r2SCAN gives CaZn12 [I4/mmm] a ρ of 6.86 g/cm3, an energy of cohesion of 1.67 eV/atom and a DOS at the Fermi level of 0.223 per eV per atom.
PBEsol, of the electrons alone predicts that K2TlInTe4 [I-42m] has an optical index n of 3.175 and a birefringence of 0.684.